Simulation summary

* InHg₂AgSe₄ (I4̄2m): r²SCAN+rVV10 field gradient Vzz (Hg) -0.41 ×10²¹ V/m², field gradient's asymmetry (Hg) 0.00, quadrupole coupling size (Hg) 3.83 MHz, highest NQR line (Hg) 1.91 MHz
* Au₂Ag₂Cu₇ (P1̄): r2SCAN meta-GGA field gradient Vzz (Au) -11.1 ×10²¹ V/m², field gradient's asymmetry (Au) 0.67, quadrupole coupling size (Au) 147 MHz, highest NQR line (Au) 79.0 MHz
* Pt₂NiZr (P4/mmm): r2SCAN meta-GGA field gradient Vzz (Pt) 13.1 ×10²¹ V/m², field gradient's asymmetry (Pt) 0.80
* Ga₅IrTi (P4/mmm): r2SCAN meta-GGA field gradient Vzz (Ir) 6.43 ×10²¹ V/m², field gradient's asymmetry (Ir) 0.00, quadrupole coupling size (Ir) 127 MHz, highest NQR line (Ir) 63.5 MHz
* Y2Pt4Al3Si (P-4m2): r2SCAN meta-GGA field gradient Vzz (Si) -0.51 ×10²¹ V/m²
* Ir₄Ru₅Nb₄ (I4/m): r2SCAN meta-GGA field gradient Vzz (Ir) -1.33 ×10²¹ V/m², field gradient's asymmetry (Ir) 0.48
* Cu₅IrSc₆ (Cmmm): r2SCAN meta-GGA field gradient Vzz (Ir) 4.63 ×10²¹ V/m², field gradient's asymmetry (Ir) 0.77, quadrupole coupling size (Ir) 91.3 MHz, highest NQR line (Ir) 50.0 MHz
* HgRb₂B₉Se₉ (P1̄): r2SCAN meta-GGA field gradient Vzz (Hg) 57.5 ×10²¹ V/m², field gradient's asymmetry (Hg) 0.32, quadrupole coupling size (Hg) 538 MHz, highest NQR line (Hg) 274 MHz
* MoIrP (Pnma): r2SCAN meta-GGA field gradient Vzz (Ir) 7.40 ×10²¹ V/m², field gradient's asymmetry (Ir) 0.70
* HgCs₂I₂F₂ (I4/mmm): r²SCAN+rVV10 field gradient Vzz (Hg) -26.9 ×10²¹ V/m², field gradient's asymmetry (Hg) 0.00
* CoAuTe4 (P2/m): r²SCAN+rVV10 field gradient Vzz (Au) 24.7 ×10²¹ V/m², field gradient's asymmetry (Au) 0.32
* In₃ZnHf₅ (P6₃/mcm): r2SCAN meta-GGA field gradient Vzz (Zn) -0.53 ×10²¹ V/m², field gradient's asymmetry (Zn) 0.00, quadrupole coupling size (Zn) 1.57 MHz, highest NQR line (Zn) 0.472 MHz, field gradient Vzz (In) -7.16 ×10²¹ V/m², field gradient's asymmetry (In) 0.86
* TiRuPtGa (I-4m2): r2SCAN meta-GGA field gradient Vzz (Pt) 14.1 ×10²¹ V/m², field gradient's asymmetry (Pt) 0.00
* PtNiSrGe₂ (I4̄m2): r2SCAN meta-GGA field gradient Vzz (Pt) 2.35 ×10²¹ V/m², field gradient's asymmetry (Pt) 0.00, field gradient's asymmetry (Ge) 0.05
* AuCu₄ (Immm): r2SCAN meta-GGA field gradient Vzz (Au) -12.0 ×10²¹ V/m², field gradient's asymmetry (Au) 0.99, quadrupole coupling size (Au) 159 MHz, highest NQR line (Au) 91.7 MHz
* AuCu₃Ba₄ (Pmm2): r2SCAN meta-GGA field gradient Vzz (Au) 19.9 ×10²¹ V/m², field gradient's asymmetry (Au) 0.16, quadrupole coupling size (Au) 263 MHz, highest NQR line (Au) 132 MHz
* CuRuO(AsO4) (P-1): r2SCAN meta-GGA field gradient Vzz (Cu) -7.00 ×10²¹ V/m², field gradient's asymmetry (Cu) 0.53, quadrupole coupling size (Cu) 37.2 MHz, highest NQR line (Cu) 19.5 MHz, field gradient Vzz (As) -4.57 ×10²¹ V/m², field gradient's asymmetry (As) 0.42
* InPt₄Pd₃ (I4/mmm): r2SCAN meta-GGA field gradient Vzz (Pt) -3.16 ×10²¹ V/m², field gradient's asymmetry (Pt) 0.04
* Zn₃Au₃Y (R3̄): r2SCAN meta-GGA field gradient Vzz (Au) 16.2 ×10²¹ V/m², field gradient's asymmetry (Au) 0.04, quadrupole coupling size (Au) 214 MHz, highest NQR line (Au) 107 MHz
* Ga₉Pt₂Yb₃ (Immm): r2SCAN meta-GGA field gradient Vzz (Pt) -8.47 ×10²¹ V/m², field gradient's asymmetry (Pt) 0.61
* Al₄PtCa₂Ge₂ (I4/mmm): r2SCAN meta-GGA field gradient Vzz (Pt) 9.65 ×10²¹ V/m², field gradient's asymmetry (Pt) 0.00
* Pt₇Ni₂La₂Ca (R3̄m): r2SCAN meta-GGA field gradient Vzz (La) 0.38 ×10²¹ V/m²
* marcasite-type osmium diantimonide: r2SCAN meta-GGA field gradient Vzz (Os) 35.3 ×10²¹ V/m², field gradient's asymmetry (Os) 0.61, quadrupole coupling size (Os) 735 MHz, highest NQR line (Os) 389 MHz
* AuRh₅La₈ (I4̄): r2SCAN meta-GGA field gradient Vzz (Au) -26.4 ×10²¹ V/m², field gradient's asymmetry (Au) 0.00, quadrupole coupling size (Au) 350 MHz, highest NQR line (Au) 175 MHz
* AuCuLa (P6̄m2): r2SCAN meta-GGA field gradient Vzz (Au) 31.8 ×10²¹ V/m², field gradient's asymmetry (Au) 0.00, quadrupole coupling size (Au) 421 MHz, highest NQR line (Au) 211 MHz
* Rb2IrTe3O12 (C2/m): r2SCAN meta-GGA field gradient Vzz (Ir) -25.9 ×10²¹ V/m², field gradient's asymmetry (Ir) 0.30
* PtIr₂V (Ama2): r2SCAN meta-GGA field gradient Vzz (Pt) 4.16 ×10²¹ V/m², field gradient's asymmetry (Pt) 0.11
* PtSc₂Si (Amm2): r2SCAN meta-GGA field gradient Vzz (Pt) 32.8 ×10²¹ V/m², field gradient's asymmetry (Pt) 0.02
* La2N (R-3m): r²SCAN+rVV10 field gradient Vzz (La) -5.90 ×10²¹ V/m², field gradient's asymmetry (La) 0.00, quadrupole coupling size (La) 29.4 MHz, highest NQR line (La) 6.29 MHz, field gradient Vzz (N) 0.03 ×10²¹ V/m²
* Ca6Pd2N (P21/c): r2SCAN meta-GGA field gradient Vzz (N) 0.83 ×10²¹ V/m², field gradient's asymmetry (N) 0.33, quadrupole coupling size (N) 0.412 MHz, highest NQR line (N) 0.344 MHz
* Ga₃Au₂Y₃ (Cmcm): r2SCAN meta-GGA field gradient Vzz (Au) 21.4 ×10²¹ V/m², field gradient's asymmetry (Au) 0.09, quadrupole coupling size (Au) 283 MHz, highest NQR line (Au) 142 MHz
* Pt₉Hf₂Sb (P4/mmm): r2SCAN meta-GGA field gradient Vzz (Hf) -1.49 ×10²¹ V/m², quadrupole coupling size (Hf) 121 MHz, highest NQR line (Hf) 26.0 MHz